Calculated properties

Na2SbO3 (C2/m) by r2SCAN meta-GGA → density 4.80 g/cm³, energy above competing phases 137 meV/atom, cohesive energy 3.83 eV/atom